First-principles data

| formula | space group | system | functional | separation between the conduction band edge and the lowest unoccupied d level in G₀W₀ starting from HSE06 [eV] |
|---|---|---|---|---|
| FeGa2O4 | Imma | start: HSE06 | spin-polarised G0W0@HSE06 | 2.92 |